RbFeNpN3 in P-1 by r2SCAN -> field gradient Vzz (Rb) -6.73 ×10²¹ V/m², field gradient's asymmetry (Rb) 0.71, quadrupole coupling size (Rb) 21.7 MHz, highest NQR line (Rb) 11.7 MHz, field gradient Vzz (Fe) 7.86 ×10²¹ V/m², field gradient's asymmetry (Fe) 0.09
Sc6CrS8 in I4/mmm by r2SCAN -> field gradient Vzz (Cr) -6.08 ×10²¹ V/m², field gradient's asymmetry (Cr) 0.00, quadrupole coupling size (Cr) 22.0 MHz, highest NQR line (Cr) 11.0 MHz
Hf2ZnIn in P4/mmm by r2SCAN -> field gradient Vzz (Hf) 14.5 ×10²¹ V/m², field gradient's asymmetry (Hf) 0.05, quadrupole coupling size (Hf) 1180 MHz, highest NQR line (Hf) 253 MHz, field gradient Vzz (Zn) -5.13 ×10²¹ V/m², field gradient's asymmetry (Zn) 0.00
K6MoBr12 in R-3 by r2SCAN+rVV10 -> field gradient Vzz (K) -1.87 ×10²¹ V/m², field gradient's asymmetry (K) 0.91, quadrupole coupling size (K) 2.72 MHz, highest NQR line (K) 1.54 MHz, field gradient Vzz (Mo) 1.36 ×10²¹ V/m², field gradient's asymmetry (Mo) 0.00
C16H14Cl2Cu2N2O2 in P21/c by r2SCAN+rVV10 -> field gradient Vzz (N) -5.93 ×10²¹ V/m², field gradient's asymmetry (N) 0.19, quadrupole coupling size (N) 2.93 MHz, highest NQR line (N) 2.33 MHz, field gradient Vzz (Cu) -5.86 ×10²¹ V/m², field gradient's asymmetry (Cu) 0.24
C18H17FO2S in P-1 by r2SCAN+rVV10 -> field gradient Vzz (S) -19.5 ×10²¹ V/m², field gradient's asymmetry (S) 0.14, quadrupole coupling size (S) 32.8 MHz, highest NQR line (S) 16.4 MHz, field gradient Vzz (F) 27.3 ×10²¹ V/m², field gradient's asymmetry (F) 0.18
Laves phase CsBi2 by r2SCAN+rVV10 -> field gradient Vzz (Cs) 0.00 ×10²¹ V/m², field gradient Vzz (Bi) 59.2 ×10²¹ V/m², field gradient's asymmetry (Bi) 0.00, quadrupole coupling size (Bi) 605 MHz, highest NQR line (Bi) 101 MHz
Co5Zn2GeB2 in P4/mbm by r2SCAN -> field gradient Vzz (Zn) 2.14 ×10²¹ V/m², field gradient's asymmetry (Zn) 0.32, quadrupole coupling size (Zn) 6.32 MHz, highest NQR line (Zn) 1.86 MHz, field gradient Vzz (Ge) 7.56 ×10²¹ V/m², field gradient's asymmetry (Ge) 0.00
La3Fe2Al3 in C2/m by r2SCAN -> field gradient Vzz (Fe) 7.89 ×10²¹ V/m², field gradient's asymmetry (Fe) 0.78
LaIBrF in R3m by r2SCAN+rVV10 -> field gradient Vzz (F) -5.19 ×10²¹ V/m², field gradient's asymmetry (F) 0.00
ordered Zr1.5Ti0.5Sn in Ibam by r2SCAN -> field gradient Vzz (Ti) 0.58 ×10²¹ V/m², field gradient's asymmetry (Ti) 0.18, quadrupole coupling size (Ti) 3.48 MHz, highest NQR line (Ti) 0.743 MHz, field gradient Vzz (Sn) -3.70 ×10²¹ V/m², field gradient's asymmetry (Sn) 0.24
Zn2SnSb2 in I4cm by r2SCAN+rVV10 -> field gradient Vzz (Zn) -2.13 ×10²¹ V/m², field gradient's asymmetry (Zn) 0.22, quadrupole coupling size (Zn) 6.29 MHz, highest NQR line (Zn) 1.87 MHz, field gradient Vzz (Sn) -5.98 ×10²¹ V/m², field gradient's asymmetry (Sn) 0.00